Compound & Symmetry & Case & Functional & Remark & Result \\
\hline
polar orthorhombic (Pca21) HfO2 with Al on 6.25% of the cation sites and Nb on 6.25% of the cation sites & - & (001) film at 0% biaxial strain, one quasi-random Hf28Al2Nb2O64 cell, uniform polarization reversal with oxygen crossing the cation planes, through Pbcm & r2SCAN+rVV10 & - & mean displacement of the anion sublattice relative to the cation sublattice 0.741 Å; effective anion charge averaged over the switching path -2.03 e \\
amorphous In-Ga-Zn-O (In:Ga:Zn = 5:1:3) & - & In atom (bonded to 5 O and 1 H; to 6 O without the defect; 2.08 Å from the defect) at an O vacancy holding two H (charge +2; as one H on metal and a hydroxyl; the missing O was bonded to 2 In, 1 Ga and 1 Zn; nearest metals In at 2.2 Å, Zn at 2.2 Å, In at 2.3 Å, Ga at 2.3 Å and In at 3.4 Å) & HSE06 on r2SCAN geometries & such values missed their lab check, which had only other elements; a learned potential made the glass & ¹¹⁵In quadrupolar coupling constant C_Q 237 MHz \\
amorphous In-Ga-Zn oxide (In:Ga:Zn = 10:1:1) & - & In atom (neighbours O at 2.03, 2.08, 2.10 and 2.12 Å; nearest metal In at 3.22 Å; 2.25 Å from the defect) at an O vacancy (charge +2; the missing O was bonded to 4 In; nearest metals In at 2.2 Å, In at 2.4 Å, In at 2.7 Å, In at 2.8 Å and In at 3.5 Å) & HSE06 on r2SCAN geometries & such values missed their lab check, which had only other elements; a learned potential made the glass & ¹¹⁵In quadrupolar coupling constant C_Q 447 MHz; quadrupolar asymmetry 0.74 \\
diamond-cubic Ge & Fd-3m & Cr on Ge's site, neutral, 2 unpaired electrons, 1e20 defects/cm³, 300 K, relaxation-time approximation & r2SCAN + T-matrix and Boltzmann transport & this method missed its lab check; leaves out scattering by the defect's spin or reorientation & frequency at which the cumulative κ$_L$ reaches 50% of its total 1.1 THz; phonon mean free path ℓ at which the normalised accumulated κ is 50% 480 nm \\
exchange reaction RhF$_6$(g) + Ga(CH$_3$)$_3$(g) → Rh(CH$_3$)F$_5$(g) + Ga(CH$_3$)$_2$F(g) & - & - & transition-state theory with Eckart tunneling on ωB97M-V//ωB97X-D3(BJ) & not checked against measurements; in ωB97M-V at 300 °C it's limited by collisions, so only an upper bound; one step's saddle wasn't found in DFT; overstated, as the saddle lies below the reactants; the pair may be trapped as a complex & base-10 logarithm of the limiting high-pressure rate constant k$_∞$ in cm³ molecule⁻¹ s⁻¹ at 100 °C -9.6; base-10 logarithm of the limiting high-pressure rate constant k$_∞$ in cm³ molecule⁻¹ s⁻¹ at 200 °C -9.5; base-10 logarithm of the limiting high-pressure rate constant k$_∞$ in cm³ molecule⁻¹ s⁻¹ at 300 °C -9.5; base-10 logarithm of the limiting high-pressure rate constant k$_∞$ in cm³ molecule⁻¹ s⁻¹ at 400 °C -9.5 \\
clean Mo(110) surface & - & band of the N-N stretch of NH2 bonded to Mo and N (mixed with the skeletal bend at Mo bonded to 10 Mo and N; one mode per cell) at the reacting site after the step N2H4 → NHNH2* + H* (N2H4 dissociates at a bond to H), computational cell 1.1 nm² in area & rev-vdW-DF2 & not checked against measurements; the product may have lower forms & integrated IR absorption intensity per cell, polarised along the surface normal 2.1 km/mol \\
isolated Rh adatom at the B-type step (triangular microfacet) on Hf(0001) & - & - & transition-state theory on PBEsol & the same calculation in r2SCAN+rVV10 missed its lab check on barriers; only a scale, as the barrier is under 3 kT & single-path hop rate of a step-attached adatom along the step foot at 100 °C 9.1e+10 s⁻¹; single-path hop rate of a step-attached adatom along the step foot at 250 °C 2.2e+11 s⁻¹; single-path hop rate of a step-attached adatom along the step foot at 400 °C 3.5e+11 s⁻¹ \\
amorphous In-Ga-Zn-O (In:Ga:Zn = 1:3:2) & - & Ga atom (bonded to 5 O; 3.63 Å from the defect) at an O vacancy with one H 2.1 Å away (charge -1; as H on metal; the missing O was bonded to 1 In, 1 Ga and 1 Zn; the metals nearest to the vacant site are Zn at 1.5 Å, Ga at 1.6 Å, In at 2.4 Å, Ga at 3.1 Å and Zn at 3.3 Å) & r²SCAN & not checked against measurements; a learned potential made the glass; the structure isn't a minimum in HSE06; metals trap two of the electrons, and in HSE06 such forms are almost never as stable as charge +1; without the cell's charged background, about 0.2 eV higher per unit of positive charge; with the core hole its sign may differ & initial-state Ga 1s binding energy relative to the average for gallium in the defect-free film 0.00 eV; Ga 1s binding energy shift without final-state effects, relative to the same atom in the absence of the defect 0.04 eV \\
the first transition state in the aqueous cleavage of the Ti-N bond of TiF3-NHTi(OH)3 (a cluster model of the oxidised surface of a nitride of Ti) by HF2⁻ & - & 3 further explicit waters, etchant at 1 mol/L, a path on which the metal first binds the new group; at this point: Ti-F forms and H transfer & ωB97M-V/SMD//B3LYP-D4 & - & Ti-N WBO (bond to leaving group) 0.45; IAO charge on the central Ti atom 1.61 e; IAO-derived partial atomic charge on the N being displaced -0.94 e; Wiberg bond index of the forming Ti–F bond 0.20 \\
rhombohedral AlLaO$_3$ & R-3c & substitutional Hf on the Al site (Hf$_\text{Al}$), charge +1, atom: O with 1 Al at 1.85 Å, 1 Hf at 2.02 Å and 4 La at 2.53 to 3.01 Å, 2.0 Å from the defect & HSE06 ΔSCF on r2SCAN geometries & such values missed their lab check & change in oxygen 1s binding energy from its perfect-crystal value 0.46 eV \\
elementary step Al(CH$_3$CH(CH$_2$)CH$_3$)3F* → Al(CH$_3$CH(CH$_2$)CH$_3$)3* + F* over the Al–Ru-terminated (110) surface of RuAl & - & - & RPBE//rev-vdW-DF2 & this method puts whole depositions too far uphill & reaction energy for separately adsorbed reactants and products 0.01 eV \\
(2×1)-reconstructed Si(100) surface with each dimer atom capped by a single H & - & band of the bend of CH bonded to two C (mixed with the C-C stretch of CH bonded to two C; the highest in wavenumber of 7 such; one mode per cell) at the reacting site after the step Si-H* + CoCp2 → Si-C5H5* + CoH(C5H5), computational cell 1.2 nm² in area & rev-vdW-DF2 & the product may have lower forms & band position (harmonic approximation) 1371 1/cm \\
amorphous Sc2O3 & - & one Ne atom, at one cell's lowest site, centred 2.47 Å from the nearest atom of the undisturbed glass, closest contact Ne to O 2.54 Å & r2SCAN+rVV10 & not checked against measurements; a learned potential made the glass & dissolution energy (referenced to the free gas, negative if favorable) 0.34 eV; zero-point vibrational energy (ZPVE) correction to the solution energy 0.03 eV \\
Cu substituting for Co at the Σ9 (221)[1-10] symmetric tilt grain boundary in fluorite CoSi2 & - & 0.79 solute atoms per nm² & r2SCAN + Landauer transport & this method missed its lab check on pure metals' clean boundaries; may not be converged & RA_doped − RA_clean 0.060 fΩ m²; AR 2.04 fΩ m²; mean electron reflectivity 62.4 %; Landauer G/A 0.3057 ×10¹⁵ S/m² \\
amorphous In-Ga-O with In:Ga = 2:1 & - & In atom (bonded to 5 O; 3.58 Å from the defect) at interstitial H (charge -1; as a hydroxyl; nearest metals In at 2.6 Å, In at 2.6 Å, Ga at 2.8 Å, Ga at 2.9 Å and In at 2.9 Å) & LAK on r2SCAN geometries & such values missed their lab check, which had only other elements; a learned potential made the glass; it may ionize in a larger cell; metals trap two of the electrons, and in HSE06 such forms are almost never as stable as charge +1; includes a lasting rearrangement of the glass; the sign means little, as η is near 1 & ¹¹⁵In quadrupolar coupling constant C_Q -101 MHz \\
near-interfacial V_O defect with one N atom added, a-Al$_2$O$_3$ on a-InGaZnO$_4$ & - & 2.4 angstroms inside the InGaZnO$_4$ (amorphous) from interface 1 & r²SCAN & one site in one model; one charge is only metastable; the glass itself may hold the carrier; the defect moves or rebonds away from this site; includes a wider rearrangement of the stack; its depth differs with its charge; the same calculation in HSE06 missed its lab check & trap energy E$_T$ − E$_V$ for the +4/+3 transition, with respect to the a-InGaZnO$_4$ valence band 2.36 eV \\
substitutional Bi on the Ta site in amorphous Cu$_{50}$Ta$_{50}$ & - & unweighted average over sites & r²SCAN & not checked against measurements; a learned potential made the glass; only 2 sites gave a value; sites were chosen for an easy hop of the host's atom & solute–vacancy binding energy for an adjacent Ta vacancy (positive = attraction) 0.64 eV \\
transition state for diffusion of F into the Si-terminated C49-TiSi2(021) surface & - & axes a < c < b, 1.2 F atoms/nm², between its most stable site on the surface and that up to 2.37 Å deep & rev-vdW-DF2 & the real surface would probably be partly covered by its own adatoms & maximum host-atom displacement Δr$_{max}$ 1.80 Å; energy cost of distorting the host lattice 1.96 eV \\
the product complex of the gas-phase ligand exchange GaHF2 + AlH3 → GaH2F + AlH2F & - & singlet & ωB97X-D3(BJ) & - & scissile Ga–F bond distance 3.70 Å; Mayer bond order of the Ga–F bond broken in the reaction 0.00; scissile Al–H bond distance 3.61 Å; Mayer bond order of the Al–H bond broken in the reaction 0.00; Ga-H internuclear distance for the bond formed in going from reactants to products 1.55 Å; Mayer bond index of the Ga-H bond that the reaction creates 0.96 \\
gaseous C2F6 & - & name: hexafluoroethane & G0W0@ωB97X-D3(BJ)//ωB97X-D3(BJ) & not checked against measurements & vertical ionization energy from occupied level 7 (counted from the HOMO, degenerate levels as one) 21.0 eV; vertical ionization energy from occupied level 8 (counted from the HOMO, degenerate levels as one) 21.8 eV; vertical ionization energy from occupied level 9 (counted from the HOMO, degenerate levels as one) 22.3 eV; vertical ionization energy from occupied level 10 (counted from the HOMO, degenerate levels as one) 23.9 eV; vertical ionization energy from occupied level 11 (counted from the HOMO, degenerate levels as one) 26.5 eV; vertical ionization energy from occupied level 12 (counted from the HOMO, degenerate levels as one) 39.5 eV \\
HfZrO4 & Pc & N on O's site, on the O site with 1 Hf + 2 Zr neighbours at a mean 2.11 Å, net spin 0 μB at charge +3 and 1 μB at charge +2, in a metastable form at charge +2 & r²SCAN & it has rearranged away from the named sites; the carrier changes its orbital on the way; one vibration describes it poorly; from an extrapolated curve; such barriers missed their lab check, and real ones can be far lower & height of the crossing point above the initial-state minimum in the configuration coordinate diagram, electron capture at q = +3 0.00 eV; Marcus barrier for electron capture in charge state +3 0.10 eV \\
aqueous cleavage of the Si-O bond of SiF-O at a bridgehead of the cage Si(OSiH2O)3SiH (a cluster model of SiO2) by HF2⁻ & - & 3 additional explicit water molecules, 1 M etchant, associative mechanism & ωB97M-V/C-PCM//B3LYP-D4 & this method missed its lab check & Gibbs energy change ΔG for forming the prereaction complex from the separated reactants at 25 °C 34.1 kJ/mol; Gibbs free energy change at 25 °C from the separated reactants to transition state 1 (Si-F bond-forming step) 49.3 kJ/mol; free energy of the adduct intermediate relative to the isolated reactants at 25 °C 15.9 kJ/mol; ΔG$_{TS2}$ (Si-O breaking + H transfer, T = 25 °C, relative to the free reactants) 42.7 kJ/mol; free energy of the product complex with respect to the isolated reactants at 25 °C -16.1 kJ/mol \\
Pca2₁ ZrO$_2$ with Al on 3.12% and V on 3.12% of the cation sites & - & σ = 0, Zr$_{30}$AlVO$_{64}$ SQS (one configuration), homogeneous P reversal through P4_2/nmc & r2SCAN+rVV10 & not checked against measurements & barrier height for polarization switching 20.5 meV per formula unit; ΔE(reversed − initial), same dopant site occupancy 3.2 meV per formula unit; spontaneous polarisation along c, taken as half the switched charge 46.0 μC/cm2 \\
(3OH + H$_2$O)/AlN(0001) with one adsorbate on each top-layer Al & - & C atom (in C2H8N, which has no bond to the surface; bonded to 3 H and N; one of 2 alike) of reacted HNMe2 (turned into C2H8N (with H from the slab, with no bond to the surface)), adsorbate coverage of 1.00 per nm² & HSE06 ΔSCF on r2SCAN+rVV10 geometries & not checked against measurements; the slab has an unscreened polarization field; the surface is metastable, as it has a lower form; other products may be lower & core-level C 1s binding-energy shift relative to C bonded to 3 H and N in gaseous HNMe2 0.37 eV \\
bilayer of GaSe-type Ga2SSe (Se-Ga-Ga-S from the bottom) on GaS in AbbA BccB stacking & - & stacking listed bottom to top, anions in uppercase, layers strained to a common in-plane lattice constant & r2SCAN+rVV10 & not checked against measurements & calculated bandgap 2.22 eV \\
the reaction Al(C2H5)F2* → Al(C2H5)F* + F* on Al-terminated Ni2Al3(10-11) & - & - & harmonic transition-state theory on optB88-vdW//rev-vdW-DF2 & the same calculation in rev-vdW-DF2 missed its lab check on barriers & log10 k$_f$(200 °C) in s⁻¹ 7.8; log10 k$_f$(300 °C) in s⁻¹ 8.8; log10 k$_f$(400 °C) in s⁻¹ 9.5; common logarithm of the rate constant of the back reaction in s⁻¹ per site, at 300 °C and unit coverages 12.1; base-10 logarithm of the reactive sticking coefficient at 300 °C 0.0 \\
amorphous In-Zn-O with In:Zn = 1:3 & - & O atom (bonded to 1 In and 3 Zn; 3.03 Å from the defect) at interstitial H (charge -1; as H on metal; nearest metals Zn at 1.6 Å, Zn at 2.4 Å, Zn at 2.4 Å, Zn at 2.7 Å and Zn at 3.2 Å) & r²SCAN & such values missed their lab check; a learned potential made the glass; usually not the lowest form at this charge; includes a lasting rearrangement of the glass & ¹⁷O C_Q 1.47 MHz; quadrupolar asymmetry 0.54 \\
interstitial H in amorphous In-Ga-Mg oxide (In:Ga:Mg = 1:1:1) & - & mean over sites & HSE06 (relaxed in HSE06) + transition-state theory with r2SCAN prefactors & a learned potential made the glass; not checked against measurements; only 9 of 18 sites gave a value; a larger cell would probably lower r2SCAN's barrier at some sites & common logarithm of the jump frequency in s⁻¹, lowest-barrier step from H on a metal to a hydroxyl group, charge -1, 100 °C -1.4; common logarithm of the jump frequency in s⁻¹, lowest-barrier step from H on a metal to a hydroxyl group, charge -1, 250 °C 2.8; common logarithm of the jump frequency in s⁻¹, lowest-barrier step from H on a metal to a hydroxyl group, charge -1, 400 °C 5.1 \\
cubic Y2O3 & Ia-3 & Cu on Y's site, on the Y site with 6 O neighbours at a mean 2.28 Å, net spin 1 μB at charge +1 and 2 μB at charge 0, in a metastable form at charge +1 & HSE06 & may be a broken-symmetry spin state & configuration coordinate displacement ΔQ for the +1/0 transition 2.57 amu^½ Å; largest atomic displacement between the +1 and 0 charge states 0.22 Å \\
InP & F-43m & Ge_In at the P core of the 30° Shockley partial dislocation, Burgers vector 1/6⟨112⟩, line along ⟨110⟩, glide plane (111), core structure: glide set, with its core atoms paired along the line, one defect per 16.7 Å of line & r²SCAN & this method missed its lab check in Si; includes the potential of a charged line, which depends on the cell & E$_b$ to the dislocation (q = +1, E$_b$ > 0 attractive) 0.17 eV \\
third transition state in the aqueous cleavage of the Ge-Ge bond of GeH2(GeH3)-GeH3 (a cluster model of germanium) by F⁻ & - & 4 further explicit waters, etchant at 1 mol/L, direct path with no adduct; at this point: H transfer & ωB97M-V/SMD//B3LYP-D4 & - & IAO charge on the central Ge atom 0.69 e; IAO-derived partial atomic charge on the Ge being displaced -0.10 e \\
an O vacancy with added Se near the interface of amorphous SiO2 on amorphous InGaZnO4 & - & 1.3 Å into the amorphous InGaZnO4 from interface 1 & HISS & one site in one model; a lower structure may be missing; includes a wider rearrangement of the stack; not checked against measurements & E$_b$(Se) at constant q = +2 (vs. free Se atom, E$_b$ > 0 means bound) 1.42 eV \\